orthorhombic Co3Pt2PdNi2 (Pmmm, no. 47), +2.4% [001] uniaxial strain, lateral dimensions fixed; rSCAN; mean density of states in a window of roughly ±0.2 eV centred on E_F: 0.826 states/eV per atom; spin polarization near the Fermi level: -64.66 %; maximum site-projected spin moment: 2.154 μB
rhombohedral Pt4GeS5 (R-3m, no. 166); DFT-PBEsol; mean density of states in a window of roughly ±0.2 eV centred on E_F: 0.446 states/eV per atom